Simulation summary

At the LAK on r2SCAN geometries level, an O atom (neighbours Ga at 1.85 Å (which has 4 O), Ga at 1.90 Å (3 O), Zn at 1.91 Å (3 O); 2.63 Å from the defect) at an O vacancy holding one H (charge 0; as H on metal; the missing O was bonded to 1 Ga and 3 Zn; nearest metals Zn at 1.7 Å, Ga at 1.8 Å, Zn at 2.0 Å, In at 3.2 Å and Ga at 3.5 Å) in amorphous In-Ga-Zn oxide (In:Ga:Zn = 3:2:1) (remark: not checked against measurements; a learned potential made the glass; this form is never the stable one in HSE06) shows an isotropic ¹⁷O hyperfine coupling of -45.0 MHz, a principal ¹⁷O hyperfine value (smallest in size) of -33.7 MHz, a principal ¹⁷O hyperfine value (middle in size) of -33.8 MHz and a principal ¹⁷O hyperfine value (largest in size) of -67.6 MHz. According to r2SCAN, an O atom (neighbours Zn at 1.93 Å (which has 4 O), In at 2.07 Å (5 O), In at 2.11 Å (4 O); 3.02 Å from the defect) at an O vacancy (charge +1; the missing O was bonded to 2 In and 2 Zn; nearest metals In at 2.1 Å, Zn at 2.4 Å, In at 2.4 Å, Zn at 2.8 Å and Zn at 3.8 Å) in non-crystalline InGaZnO4 (remark: not checked against measurements; a learned potential made the glass; it may ionize in a larger cell; this form is never the stable one in HSE06) has an isotropic ¹⁷O hyperfine coupling of -71.0 MHz, a principal ¹⁷O hyperfine value (smallest in size) of -63.1 MHz, a principal ¹⁷O hyperfine value (middle in size) of -63.6 MHz and a principal ¹⁷O hyperfine value (largest in size) of -86.4 MHz. At the HSE06 on r2SCAN geometries level, an O atom (neighbours Ga at 1.79 Å (which has 3 O), Ga at 1.90 Å (5 O), Ga at 2.21 Å (5 O); 2.64 Å from the defect) at an O vacancy holding one H (charge 0; as H on metal; the missing O was bonded to 3 Ga; nearest metals Ga at 1.1 Å, Ga at 1.8 Å, Ga at 3.0 Å, Ga at 3.5 Å and Ga at 3.7 Å) in non-crystalline Ga2O3 (remark: not checked against measurements; a learned potential made the glass; this form is never the stable one in HSE06) shows an isotropic ¹⁷O hyperfine coupling of -32.1 MHz, a principal ¹⁷O hyperfine value (smallest in size) of -14.6 MHz, a principal ¹⁷O hyperfine value (middle in size) of -15.3 MHz and a principal ¹⁷O hyperfine value (largest in size) of -66.3 MHz. According to r2SCAN, an O atom (neighbours Ga at 1.82 Å (which has 4 O), Ga at 1.89 Å (4 O), In at 2.31 Å (4 O); 2.71 Å from the defect) at an O vacancy (charge +1; the missing O was bonded to 1 In and 2 Ga; nearest metals In at 1.2 Å, Ga at 2.6 Å, Ga at 3.1 Å, Ga at 3.3 Å and Zn at 3.4 Å) in amorphous In-Ga-Zn-O (In:Ga:Zn = 1:4:1) (remark: not checked against measurements; a learned potential made the glass; this form is never the stable one in HSE06) has an isotropic ¹⁷O hyperfine coupling of -95.0 MHz, a principal ¹⁷O hyperfine value (smallest in size) of -84.0 MHz, a principal ¹⁷O hyperfine value (middle in size) of -84.0 MHz and a principal ¹⁷O hyperfine value (largest in size) of -117 MHz. According to HSE06 on r2SCAN geometries, an O atom (neighbours Ga at 1.80 Å (which has 4 O), Ga at 1.82 Å (3 O); 2.83 Å from the defect) at an O vacancy (charge +1; the missing O was bonded to 2 In and 2 Ga; nearest metals Ga at 1.7 Å, In at 2.0 Å, In at 2.4 Å, Ga at 2.5 Å and Ga at 3.4 Å) in non-crystalline In-Ga oxide of metal composition In:Ga = 1:2 (remark: not checked against measurements; a learned potential made the glass; this form is never the stable one in HSE06) has an isotropic ¹⁷O hyperfine coupling of -16.6 MHz, a principal ¹⁷O hyperfine value (smallest in size) of -2.2 MHz, a principal ¹⁷O hyperfine value (middle in size) of -2.6 MHz and a principal ¹⁷O hyperfine value (largest in size) of -45.0 MHz. According to LAK on r2SCAN geometries, an O atom (neighbours Zn at 1.88 Å (which has 3 O), Zn at 1.90 Å (4 O), In at 2.07 Å (5 O); H at 2.27 Å; 2.27 Å from the defect) at an O vacancy holding two H (charge +1; as two H on metals; the missing O was bonded to 1 In and 3 Zn; nearest metals Zn at 1.8 Å, Zn at 2.1 Å, In at 2.1 Å, Zn at 2.6 Å and Zn at 3.5 Å) in amorphous In-Ga-Zn oxide (In:Ga:Zn = 1:1:2) (remark: a learned potential made the glass; this form is never the stable one in HSE06) has an isotropic ¹⁷O hyperfine coupling of -20.2 MHz, a principal ¹⁷O hyperfine value (smallest in size) of -3.5 MHz, a principal ¹⁷O hyperfine value (middle in size) of -3.8 MHz and a principal ¹⁷O hyperfine value (largest in size) of -53.3 MHz. At the r2SCAN level, an O atom (neighbours Ga at 1.82 Å (which has 4 O), Ga at 1.89 Å (3 O), Zn at 2.22 Å (4 O), Zn at 2.35 Å (4 O); 3.77 Å from the defect) at an O vacancy holding one H (charge 0; as H on metal; the missing O was bonded to 2 Ga and 1 Zn; nearest metals Ga at 1.9 Å, Ga at 2.0 Å, Ga at 2.5 Å, Zn at 2.5 Å and Zn at 3.1 Å) in non-crystalline Ga-Zn oxide of metal composition Ga:Zn = 1:5 (remark: not checked against measurements; a learned potential made the glass; this form is never the stable one in HSE06) shows an isotropic ¹⁷O hyperfine coupling of -20.7 MHz, a principal ¹⁷O hyperfine value (smallest in size) of -8.1 MHz, a principal ¹⁷O hyperfine value (middle in size) of -8.2 MHz and a principal ¹⁷O hyperfine value (largest in size) of -45.8 MHz. At the LAK on r2SCAN geometries level, an O atom (neighbours Zn at 1.91 Å (which has 4 O), In at 2.06 Å (3 O), In at 2.16 Å (6 O), Zn at 2.21 Å (5 O); 3.43 Å from the defect) at an O vacancy holding one H (charge 0; as H on metal; the missing O was bonded to 2 In, 1 Ga and 1 Zn; nearest metals Ga at 2.0 Å, In at 2.1 Å, In at 2.2 Å, Zn at 2.4 Å and In at 3.4 Å) in amorphous In-Ga-Zn-O (In:Ga:Zn = 5:1:3) (remark: not checked against measurements; a learned potential made the glass; this form is never the stable one in HSE06) shows an isotropic ¹⁷O hyperfine coupling of -25.9 MHz, a principal ¹⁷O hyperfine value (smallest in size) of -16.3 MHz, a principal ¹⁷O hyperfine value (middle in size) of -16.4 MHz and a principal ¹⁷O hyperfine value (largest in size) of -45.1 MHz. At the LAK on r2SCAN geometries level, an O atom (neighbours Ga at 1.83 Å (which has 4 O), Zn at 1.96 Å (5 O), In at 2.04 Å (4 O); 2.84 Å from the defect) at an O vacancy (charge +1; the missing O was bonded to 2 In, 1 Ga and 1 Zn; nearest metals In at 2.0 Å, In at 2.0 Å, Ga at 2.2 Å, Zn at 2.5 Å and Zn at 3.6 Å) in amorphous In-Ga-Zn-O (In:Ga:Zn = 1:3:2) (remark: not checked against measurements; a learned potential made the glass; this form is never the stable one in HSE06) shows an isotropic ¹⁷O hyperfine coupling of -59.3 MHz, a principal ¹⁷O hyperfine value (smallest in size) of -48.3 MHz, a principal ¹⁷O hyperfine value (middle in size) of -48.7 MHz and a principal ¹⁷O hyperfine value (largest in size) of -81.0 MHz. According to HSE06 on r2SCAN geometries, an O atom (neighbours Ga at 1.89 Å (which has 4 O), Ga at 1.91 Å (3 O), Ga at 2.02 Å (5 O); 3.48 Å from the defect) at an O vacancy (charge +1; the missing O was bonded to 3 Ga; nearest metals Ga at 2.0 Å, Ga at 2.0 Å, Ga at 2.4 Å, In at 3.4 Å and Ga at 3.7 Å) in amorphous In-Ga oxide (In:Ga = 1:1) (remark: not checked against measurements; a learned potential made the glass; it may ionize in a larger cell; this form is never the stable one in HSE06) has an isotropic ¹⁷O hyperfine coupling of -53.2 MHz, a principal ¹⁷O hyperfine value (smallest in size) of -44.9 MHz, a principal ¹⁷O hyperfine value (middle in size) of -45.0 MHz and a principal ¹⁷O hyperfine value (largest in size) of -69.7 MHz. According to HSE06 on r2SCAN geometries, an O atom (neighbours Ga at 1.89 Å (which has 3 O), Zn at 1.95 Å (4 O), Zn at 1.98 Å (3 O), Zn at 2.24 Å (5 O); 2.9 Å from the defect) at an O vacancy (charge +1; the missing O was bonded to 2 Ga and 2 Zn; nearest metals Ga at 1.8 Å, Zn at 2.2 Å, Zn at 2.4 Å, Ga at 3.0 Å and Zn at 3.1 Å) in amorphous In-Ga-Zn-O (In:Ga:Zn = 1:3:6) (remark: not checked against measurements; a learned potential made the glass; it may ionize in a larger cell; this form is never the stable one in HSE06) has an isotropic ¹⁷O hyperfine coupling of -89.0 MHz, a principal ¹⁷O hyperfine value (smallest in size) of -75.0 MHz, a principal ¹⁷O hyperfine value (middle in size) of -76.0 MHz and a principal ¹⁷O hyperfine value (largest in size) of -116 MHz. At the r2SCAN level, an O atom (neighbours Zn at 1.95 Å (which has 4 O), Zn at 1.96 Å (3 O), Zn at 1.97 Å (4 O), Zn at 2.00 Å (4 O); 3.31 Å from the defect) at an O vacancy (charge +1; the missing O was bonded to 4 Zn; nearest metals Zn at 1.7 Å, Zn at 2.1 Å, Zn at 2.1 Å, Zn at 2.6 Å and Zn at 3.2 Å) in non-crystalline Ga-Zn oxide of metal composition Ga:Zn = 1:2 (remark: not checked against measurements; a learned potential made the glass; this form is never the stable one in HSE06) shows an isotropic ¹⁷O hyperfine coupling of -42.3 MHz, a principal ¹⁷O hyperfine value (smallest in size) of -35.3 MHz, a principal ¹⁷O hyperfine value (middle in size) of -35.5 MHz and a principal ¹⁷O hyperfine value (largest in size) of -56.0 MHz. According to r2SCAN, an O atom (neighbours Ga at 1.81 Å (which has 3 O), In at 2.11 Å (5 O), In at 2.15 Å (6 O); 2.98 Å from the defect) at an O vacancy (charge +1; the missing O was bonded to 2 In and 2 Ga; nearest metals Ga at 1.8 Å, Ga at 2.2 Å, In at 2.5 Å, In at 2.6 Å and In at 3.6 Å) in non-crystalline In-Ga oxide of metal composition In:Ga = 3:1 (remark: not checked against measurements; a learned potential made the glass; it may ionize in a larger cell; this form is never the stable one in HSE06) has an isotropic ¹⁷O hyperfine coupling of -61.8 MHz, a principal ¹⁷O hyperfine value (smallest in size) of -53.3 MHz, a principal ¹⁷O hyperfine value (middle in size) of -53.6 MHz and a principal ¹⁷O hyperfine value (largest in size) of -78.5 MHz. According to LAK on r2SCAN geometries, an O atom (neighbours Ga at 1.88 Å (which has 3 O), Ga at 1.89 Å (4 O), Zn at 2.09 Å (4 O); 3.22 Å from the defect) at an O vacancy (charge +1; the missing O was bonded to 2 Ga and 1 Zn; nearest metals Ga at 1.9 Å, Zn at 2.3 Å, Ga at 2.4 Å, Ga at 2.9 Å and Ga at 3.3 Å) in non-crystalline Ga-Zn oxide of metal composition Ga:Zn = 2:1 (remark: not checked against measurements; a learned potential made the glass; this form is never the stable one in HSE06) has an isotropic ¹⁷O hyperfine coupling of -31.4 MHz, a principal ¹⁷O hyperfine value (smallest in size) of -21.2 MHz, a principal ¹⁷O hyperfine value (middle in size) of -21.4 MHz and a principal ¹⁷O hyperfine value (largest in size) of -51.4 MHz. According to HSE06 on r2SCAN geometries, an O atom (neighbours In at 2.07 Å (which has 4 O), In at 2.13 Å (4 O), In at 2.40 Å (6 O); 2.1 Å from the defect) at an O vacancy (charge +1; the missing O was bonded to 4 In; nearest metals In at 1.9 Å, In at 2.1 Å, In at 2.3 Å, In at 2.8 Å and Zn at 3.8 Å) in amorphous In-Ga-Zn-O (In:Ga:Zn = 3:1:1) (remark: not checked against measurements; a learned potential made the glass; the structure isn't a minimum in HSE06; this form is never the stable one in HSE06) has an isotropic ¹⁷O hyperfine coupling of -53.4 MHz, a principal ¹⁷O hyperfine value (smallest in size) of -39.3 MHz, a principal ¹⁷O hyperfine value (middle in size) of -39.5 MHz and a principal ¹⁷O hyperfine value (largest in size) of -81.3 MHz. According to LAK on r2SCAN geometries, an O atom (neighbours Zn at 2.06 Å (which has 4 O), In at 2.11 Å (5 O), In at 2.25 Å (6 O), In at 2.33 Å (6 O), Zn at 2.50 Å (5 O); H at 2.30 Å; 2.3 Å from the defect) at interstitial H (charge 0; as H on metal; nearest metals Zn at 1.7 Å, Zn at 1.8 Å, Zn at 2.8 Å, Zn at 2.9 Å and In at 2.9 Å) in non-crystalline In-Zn oxide of metal composition In:Zn = 1:3 (remark: a learned potential made the glass; the structure isn't a minimum in HSE06; this form is never the stable one in HSE06) has an isotropic ¹⁷O hyperfine coupling of -43.9 MHz, a principal ¹⁷O hyperfine value (smallest in size) of -27.4 MHz, a principal ¹⁷O hyperfine value (middle in size) of -27.4 MHz and a principal ¹⁷O hyperfine value (largest in size) of -76.9 MHz. According to LAK on r2SCAN geometries, an O atom (neighbours Zn at 1.97 Å (which has 4 O), In at 2.26 Å (5 O), In at 2.26 Å (4 O), In at 2.27 Å (6 O); 3.41 Å from the defect) at an O vacancy (charge +1; the missing O was bonded to 2 In and 1 Ga; nearest metals In at 1.9 Å, Ga at 2.2 Å, In at 2.2 Å, Zn at 3.8 Å and In at 3.9 Å) in amorphous In-Ga-Zn-O (In:Ga:Zn = 2:1:1) (remark: not checked against measurements; a learned potential made the glass; this form is never the stable one in HSE06) has an isotropic ¹⁷O hyperfine coupling of -28.1 MHz, a principal ¹⁷O hyperfine value (smallest in size) of -18.5 MHz, a principal ¹⁷O hyperfine value (middle in size) of -18.8 MHz and a principal ¹⁷O hyperfine value (largest in size) of -47.0 MHz. According to LAK on r2SCAN geometries, an O atom (neighbours Ga at 1.90 Å (which has 5 O), Ga at 1.91 Å (4 O), Ga at 1.92 Å (4 O); 2.31 Å from the defect) at interstitial H (charge 0; as H on metal; nearest metals Ga at 2.0 Å, Ga at 2.4 Å, Ga at 2.9 Å, Ga at 3.0 Å and Ga at 3.0 Å) in amorphous Ga-Zn oxide (Ga:Zn = 5:1) (remark: a learned potential made the glass; this form is never the stable one in HSE06) has an isotropic ¹⁷O hyperfine coupling of -68.5 MHz, a principal ¹⁷O hyperfine value (smallest in size) of -54.7 MHz, a principal ¹⁷O hyperfine value (middle in size) of -55.1 MHz and a principal ¹⁷O hyperfine value (largest in size) of -95.7 MHz. At the r2SCAN level, an O atom (neighbours In at 2.15 Å (which has 6 O), In at 2.18 Å (5 O), In at 2.23 Å (4 O), In at 2.43 Å (5 O); 2.9 Å from the defect) at an O vacancy (charge +1; the missing O was bonded to 3 In; nearest metals In at 1.9 Å, In at 2.0 Å, In at 2.9 Å, In at 3.6 Å and In at 3.7 Å) in non-crystalline In2O3 (remark: not checked against measurements; a learned potential made the glass; it may ionize in a larger cell; this form is never the stable one in HSE06) shows an isotropic ¹⁷O hyperfine coupling of -46.0 MHz, a principal ¹⁷O hyperfine value (smallest in size) of -37.7 MHz, a principal ¹⁷O hyperfine value (middle in size) of -37.8 MHz and a principal ¹⁷O hyperfine value (largest in size) of -62.6 MHz. According to r2SCAN, an O atom (neighbours Zn at 1.95 Å (which has 4 O), In at 2.11 Å (5 O), In at 2.15 Å (5 O), In at 2.22 Å (6 O); 3.22 Å from the defect) at an O vacancy (charge +1; the missing O was bonded to 2 In, 1 Ga and 1 Zn; nearest metals In at 1.9 Å, Zn at 2.2 Å, In at 2.4 Å, Ga at 2.6 Å and Ga at 3.7 Å) in amorphous In-Ga-Zn-O (In:Ga:Zn = 2:3:1) (remark: not checked against measurements; a learned potential made the glass; it may ionize in a larger cell; this form is never the stable one in HSE06) has an isotropic ¹⁷O hyperfine coupling of -53.3 MHz, a principal ¹⁷O hyperfine value (smallest in size) of -44.9 MHz, a principal ¹⁷O hyperfine value (middle in size) of -45.2 MHz and a principal ¹⁷O hyperfine value (largest in size) of -69.9 MHz. At the LAK on r2SCAN geometries level, an O atom (neighbours In at 2.07 Å (which has 4 O), Zn at 2.10 Å (5 O), In at 2.12 Å (5 O), In at 2.16 Å (5 O); 2.83 Å from the defect) with the most spin in its sphere at an O vacancy (charge +1; the missing O was bonded to 3 In; nearest metals In at 2.2 Å, In at 2.2 Å, In at 2.4 Å, Zn at 3.2 Å and Zn at 3.4 Å) in non-crystalline In-Zn oxide of metal composition In:Zn = 1:1 (remark: not checked against measurements; a learned potential made the glass; it may ionize in a larger cell; this form is never the stable one in HSE06) shows an isotropic ¹⁷O hyperfine coupling of -88.0 MHz, a principal ¹⁷O hyperfine value (smallest in size) of -73.0 MHz, a principal ¹⁷O hyperfine value (middle in size) of -73.0 MHz and a principal ¹⁷O hyperfine value (largest in size) of -119 MHz. According to r2SCAN, an O atom (neighbours Ga at 1.81 Å (which has 3 O), Zn at 2.01 Å (5 O), Zn at 2.03 Å (4 O), Zn at 2.42 Å (5 O); 2.6 Å from the defect) at an O vacancy (charge +1; the missing O was bonded to 2 In and 1 Ga; nearest metals Ga at 1.6 Å, In at 2.0 Å, Zn at 3.2 Å, Zn at 3.3 Å and In at 3.3 Å) in amorphous In-Ga-Zn oxide (In:Ga:Zn = 5:1:6) (remark: not checked against measurements; a learned potential made the glass; this form is never the stable one in HSE06) has an isotropic ¹⁷O hyperfine coupling of -20.0 MHz, a principal ¹⁷O hyperfine value (smallest in size) of -8.2 MHz, a principal ¹⁷O hyperfine value (middle in size) of -8.7 MHz and a principal ¹⁷O hyperfine value (largest in size) of -43.2 MHz. At the r2SCAN level, an O atom (neighbours Ga at 1.86 Å (which has 3 O), Zn at 2.02 Å (5 O), In at 2.39 Å (6 O), In at 2.41 Å (6 O); 2.91 Å from the defect) at an O vacancy (charge +1; the missing O was bonded to 1 In, 1 Ga and 2 Zn; nearest metals Ga at 1.8 Å, Zn at 2.2 Å, Zn at 2.3 Å, In at 2.5 Å and Zn at 3.5 Å) in amorphous In-Ga-Zn-O (In:Ga:Zn = 2:1:3) (remark: not checked against measurements; a learned potential made the glass; this form is never the stable one in HSE06) shows an isotropic ¹⁷O hyperfine coupling of -36.9 MHz, a principal ¹⁷O hyperfine value (smallest in size) of -25.8 MHz, a principal ¹⁷O hyperfine value (middle in size) of -25.9 MHz and a principal ¹⁷O hyperfine value (largest in size) of -58.9 MHz. According to LAK on r2SCAN geometries, an O atom (neighbours In at 2.15 Å (which has 5 O), In at 2.18 Å (5 O), Zn at 2.20 Å (5 O), In at 2.34 Å (6 O); 6.32 Å from the defect) at an O vacancy holding one H (charge 0; as H on metal; the missing O was bonded to 3 In and 1 Zn; nearest metals Zn at 1.6 Å, In at 2.1 Å, In at 2.2 Å, In at 3.6 Å and In at 3.6 Å) in amorphous In-Ga-Zn-O (In:Ga:Zn = 4:1:1) (remark: not checked against measurements; a learned potential made the glass; this form is never the stable one in HSE06) has an isotropic ¹⁷O hyperfine coupling of -54.5 MHz, a principal ¹⁷O hyperfine value (smallest in size) of -38.7 MHz, a principal ¹⁷O hyperfine value (middle in size) of -39.0 MHz and a principal ¹⁷O hyperfine value (largest in size) of -85.8 MHz.